Calculated properties

| crystal | symmetry | functional | formation energy [eV atom⁻¹] |
|---|---|---|---|
| chalcopyrite CuGaS2 | I-42d | rev-vdW-DF2 | -0.6 |